Simulation summary

Task: estimate the r²SCAN result for WNi$_{2}$ (Immm, No. 71).
Answer: min. optical phonon freq. at Γ (imag. as negative) 140.7 1/cm

Task: estimate the r²SCAN result for ordered Ta$_{0.5}$Nb$_{0.5}$Mo$_{2}$ (P$\bar{3}$m1, No. 164) (remark: without LO-TO splitting).
Answer: highest-frequency Γ mode without LO–TO splitting 257 1/cm